Simulation summary

With r2SCAN, we obtain for europium platinum copper silicide (Eu$_{2}$Pt$_{3}$CuSi$_{4}$) [P$\bar{4}$m2] a nearest neighbours (Pt–Si) of 2.44 Å, a nearest neighbours (Cu–Si) of 2.46 Å and a nearest neighbours (Eu–Si) of 3.22 Å.

With r2SCAN, we obtain for Lu(TeO$_{3}$)Br [Pnma] a nearest neighbours (Te–O) of 1.85 Å, a nearest neighbours (Lu–O) of 2.13 Å and a nearest neighbours (Lu–Br) of 2.91 Å.

With r2SCAN+U, we obtain for cesium cobalt protactinium oxide (CsCo$_{2}$PaO$_{6}$) [Cmcm] a nearest neighbours (Co–O) of 1.77 Å, a nearest neighbours (Pa–O) of 2.17 Å and a nearest neighbours (Cs–O) of 2.93 Å.

Calculations on CaMg12 [I4/mmm] with r2SCAN yield a nearest neighbours (Mg–Mg) of 2.95 Å and a nearest neighbours (Ca–Mg) of 3.66 Å.

Calculations on intermetallic NiAu$_{5}$Zn$_{4}$ [P4/mmm] with r2SCAN yield a nearest neighbours (Ni–Au) of 2.65 Å and a nearest neighbours (Au–Zn) of 2.68 Å.

With r2SCAN, we obtain for BaTiSi2O7 [C2] a nearest neighbours (Si–O) of 1.60 Å, a nearest neighbours (Ti–O) of 1.89 Å and a nearest neighbours (Ba–O) of 2.50 Å.

Calculations on V2MnCoIr2Al2 [P-4m2] with r2SCAN yield a nearest neighbours (Co–Al) of 2.54 Å, a nearest neighbours (Ir–Al) of 2.54 Å, a nearest neighbours (V–Ir) of 2.56 Å and a nearest neighbours (V–Mn) of 2.56 Å.

Calculations on V$_{2}$Si$_{2}$O$_{7}$ [Fd$\bar{3}$m] with r2SCAN+U yield a nearest neighbours (Si–O) of 1.76 Å and a nearest neighbours (V–O) of 1.98 Å.

Calculations on Li3Ba2USe6 [C2/m] with r2SCAN+rVV10 yield a nearest neighbours (Li–Se) of 2.57 Å, a nearest neighbours (U–Se) of 2.75 Å and a nearest neighbours (Ba–Se) of 3.21 Å.

With r2SCAN, we obtain for samarium terbium oxide (Sm$_{3}$TbO$_{6}$) [R$\bar{3}$] a nearest neighbours (Tb–O) of 2.26 Å and a nearest neighbours (Sm–O) of 2.28 Å.

Calculations on lead holmium aluminum oxide (Pb$_{2}$HoAl$_{3}$O$_{8}$) [Pn$\bar{3}$m] with r2SCAN yield a nearest neighbours (Al–O) of 1.73 Å, a nearest neighbours (Ho–O) of 2.25 Å and a nearest neighbours (Pb–O) of 2.34 Å.

With r2SCAN+rVV10, we obtain for bismuth uranium sulfide (BiUS$_{4}$) [P2/m] a nearest neighbours (U–S) of 2.58 Å and a nearest neighbours (Bi–S) of 2.81 Å.

With r2SCAN+rVV10, we obtain for potassium uranium zirconium sulfide (K$_{2}$U$_{2}$ZrS$_{6}$) [C2/m] a nearest neighbours (Zr–S) of 2.61 Å, a nearest neighbours (U–S) of 2.77 Å and a nearest neighbours (K–S) of 3.15 Å.

Calculations on PrPtGa [Pnma] with r2SCAN yield a nearest neighbours (Pt–Ga) of 2.64 Å and a nearest neighbours (Pr–Pt) of 3.00 Å.

Calculations on SrZrP2 [R3m] with r2SCAN yield a nearest neighbours (Zr–P) of 2.68 Å and a nearest neighbours (Sr–P) of 3.01 Å.

Calculations on La$_{4}$BiSeS$_{2}$ [P2/m] with r2SCAN+rVV10 yield a nearest neighbours (La–S) of 2.92 Å, a nearest neighbours (La–Se) of 3.12 Å and a nearest neighbours (La–Bi) of 3.20 Å.